Calculated properties

crystal; symmetry; system; observed; method; remark; E_vac − EF [eV]
LaAu₃ (0001); No. 194; 9.4 Å thin film; -; PBEsol; -; 4.0
W; Im-3m; (110) surface, 13.4 Å film; work function = 5.15 eV (bcc, single crystal, (110) face, contact potential difference); PBEsol; -; 4.9
PtNiGe₂ (010); No. 26; 11.9 Å thin film; -; PBEsol; -; 4.8
PdNb₂S₆; No. 12; nanosheet, 2L; -; r2SCAN; -; 5.7
ScAgGe (101̄0); No. 189; 15.7 Å thin film; -; r2SCAN; -; 4.2
TiH₂; -; thin film exposing the (101) face, approx. thickness 8 Å, F instead of the outermost H; -; revPBE; -; 3.7
PbSnO₂; No. 99; nanosheet, 4L; -; LDA; doubtful; 2.4
arsenopyrite-type RuSbS (001); -; 5.7 Å thin film; -; LDA; -; 4.8